Computed values

crystal & symmetry & method & result \\
\hline
Sr3Zn8Ga3 & C2/m & r²SCAN & ε$_{2}$^inter(0.5 eV) 73; ε$_{2}$^inter(0.75 eV) 56; ε$_{2}$^inter(1 eV) 41; ε$_{2}$^inter(1.25 eV) 38; ε$_{2}$^inter(1.5 eV) 38; ε$_{2}$^inter(2 eV) 24 \\
Hf3Au2Zn4 & C2/m & r²SCAN & ε$_{2}$^inter(0.5 eV) 57; ε$_{2}$^inter(0.75 eV) 38; ε$_{2}$^inter(1 eV) 22; ε$_{2}$^inter(1.25 eV) 18; ε$_{2}$^inter(1.5 eV) 18; ε$_{2}$^inter(2 eV) 22 \\
trigonal ZnIrTeO$_{6}$ & P$\bar{3}$1c, trigonal & r²SCAN shifted to the HSE06 gap & real part of the refractive index at 589 nm with the electric field perpendicular to c 1.48; refractive index along the c axis at 589 nm 1.88 \\
monoclinic Sr$_{3}$CuMnO$_{6}$ & C2/c, monoclinic & r²SCAN+U & asymptotic Curie temperature -25 K \\
C20H14CuO10 & P-1 & r²SCAN+rVV10 & Cu 3d electron count per atom (filled states) 9.2; occupied Cu 3d band centre relative to the VBM -1.96 eV; H 1s electron count per atom (filled states) 0.6; occupied H 1s band centre relative to the VBM -6.52 eV; C 2p electron count per atom (filled states) 2.5; occupied C 2p band centre relative to the VBM -5.49 eV \\
orthorhombic HfNiRhPd & Pmmm, orthorhombic & r²SCAN & product of resistivity and electron mean free path along the least favourable axis 16.2 ×10⁻¹⁶ Ω m²; transport spin polarization -16 % \\
rhombohedral KBa$_{2}$Os$_{3}$O$_{12}$ & R$\bar{3}$m, rhombohedral & r²SCAN & Ba 5d PDOS at E$_{F}$ (states/eV/Ba atom) 0.034; Os 5d PDOS at E$_{F}$ (states/eV/Os atom) 0.34; O 2p PDOS at E$_{F}$ (states/eV/O atom) 0.058 \\
orthorhombic BaCaZnO$_{3}$ & Cmcm, orthorhombic & r²SCAN & formation energy from the elements -2.50 eV atom⁻¹ \\
monoclinic Na$_{2}$CuBr$_{4}$ & C2/m, monoclinic & r²SCAN+U+rVV10 & magnitude of the Cu quadrupole coupling constant 60.1 MHz; frequency of the uppermost Cu NQR line 30.0 MHz \\
tetragonal Hf$_{4}$RhCu & P4/mmm, tetragonal & r²SCAN & V/N 18.6 Å^3/atom \\
orthorhombic LiCdNbO$_{4}$ & Cmcm, orthorhombic & r²SCAN & mean net atomic charge of Li from Bader analysis 0.90 e; mean net atomic charge of Cd from Bader analysis 1.39 e; mean net atomic charge of Nb from Bader analysis 2.67 e; mean net atomic charge of O from Bader analysis -1.24 e \\
tetragonal SrAuZn$_{2}$Sn & I4mm, tetragonal & r²SCAN & product of resistivity and electron mean free path along the least favourable axis 16.6 ×10⁻¹⁶ Ω m² \\
Ni13ZnGe8 & P3121 & r²SCAN & formation energy from the elements -0.26 eV atom⁻¹ \\
orthorhombic ordered Ba$_{0.5}$Ca$_{0.5}$Pd & Amm2, orthorhombic & r²SCAN & product of resistivity and electron mean free path along the least favourable axis 135 ×10⁻¹⁶ Ω m² \\
orthorhombic V$_{12}$Ga$_{3}$Sn & Pmmm, orthorhombic & r²SCAN & bulk modulus K 135 GPa \\
monoclinic LiAg$_{2}$GaF$_{6}$ & P2$_{1}$/c, monoclinic & r²SCAN & ΔE(VB1–VB2) 0.00 eV \\
Ca2CdSbP & Cmc21 & r²SCAN+rVV10 & V/N 25.9 Å^3/atom \\
orthorhombic Sc$_{3}$ZrFe & Pnma, orthorhombic & r²SCAN & AFM–PM transition temperature T$_{N}$ 96 K; molecular-field ordering temperature 121 K; asymptotic Curie temperature -36 K; magnon bandwidth 68 meV; spin-wave velocity along the fastest direction 23 km/s; velocity of the slowest spin waves 15 km/s \\
Gd3BiO7 & P-1 & HSE & calculated band gap 2.88 eV \\
monoclinic PdPtSb$_{6}$ & C2/m, monoclinic & r²SCAN+rVV10 & DOS at E$_{F}$ with SOC 0.59 per eV per atom \\
orthorhombic ScMn$_{2}$B$_{4}$ & Immm, orthorhombic & r²SCAN & zz component of the Sc electric-field-gradient tensor in its principal axis system -1.11 ×10²¹ V/m²; electric field gradient asymmetry η at the scandium nucleus 0.35; magnitude of the Sc quadrupole coupling constant 5.91 MHz; frequency of the uppermost Sc NQR line 1.25 MHz; zz component of the Mn electric-field-gradient tensor in its principal axis system -3.44 ×10²¹ V/m²; electric field gradient asymmetry η at the manganese nucleus 0.95 \\
K6SrO4 & P63mc & r²SCAN shifted to the HSE06 gap & long-wavelength limit of the optical refractive index n$_{∞}$ 1.70; electronic part of the relative permittivity (ε$_{el}$) 2.89; refractive index at 589 nm 1.74; optical anisotropy Δn in the long-wavelength limit 0.003; Δn at 589 nm 0.004; Abbe value 21 \\
orthorhombic Ba$_{2}$In$_{3}$Ge & Pmm2, orthorhombic & r²SCAN & wavelength of the reflectance dip 520 nm; reflectance at the dip minimum 39 % \\
orthorhombic SrLaPt$_{2}$ & Amm2, orthorhombic & r²SCAN & bulk modulus K 69 GPa \\
monoclinic InGaSn$_{3}$ & P2$_{1}$/m, monoclinic & r²SCAN & zz component of the In electric-field-gradient tensor in its principal axis system 1.58 ×10²¹ V/m²; electric field gradient asymmetry η at the indium nucleus 0.87; magnitude of the In quadrupole coupling constant 29.5 MHz; frequency of the uppermost In NQR line 4.60 MHz; zz component of the Ga electric-field-gradient tensor in its principal axis system -2.18 ×10²¹ V/m²; electric field gradient asymmetry η at the gallium nucleus 0.77 \\
triclinic Ti$_{2}$VO$_{3}$(PO$_{4}$) & P1, triclinic & HSE & maximum absolute local magnetic moment on V (atomic-sphere integration) 2.18 μB; maximum absolute local magnetic moment on Ti (atomic-sphere integration) 0.69 μB \\
tetragonal CePa$_{8}$ & I4/mmm, tetragonal & r²SCAN & real part of the dielectric function at 633 nm -16; imaginary dielectric function ε$_{2}$(633 nm) 40 \\
orthorhombic NbWB$_{2}$ & Pmc2$_{1}$, orthorhombic & r²SCAN & ε$_{2}$^inter(3 eV) 15; ε$_{2}$^inter(5 eV) 13 \\
Sr2Au15Sn2 & R-3m & r²SCAN & V/N 20.6 Å^3/atom \\
hexagonal MoTe$_{2}$ (molybdenum ditelluride) & P6$_{3}$mc, hexagonal & r²SCAN+rVV10 & bulk-to-shear modulus ratio 1.78; speed of sound (longitudinal) 2.97 km/s; shear wave velocity 1.69 km/s; mean acoustic wave velocity 1.87 km/s; Debye temp. 188 K; κ$_{min}$ 0.40 W m⁻¹ K⁻¹ \\
tetragonal Hf$_{4}$PdAg & P4/mmm, tetragonal & r²SCAN & ħω_p (intraband, unscreened) 3.69 eV; minimum Drude plasma frequency over polarization directions 2.81 eV; energy of the lowest plasmon mode 13.26 eV; α$_{s}$ (opaque sample) 43 %; T$_{lum}$ (film thickness 10 nm) 18 %; hyperbolic window width 0.00 eV \\
tetragonal TaNb$_{14}$Zn & P4/mmm, tetragonal & r²SCAN & real part of the dielectric function at 633 nm -14; imaginary dielectric function ε$_{2}$(633 nm) 24 \\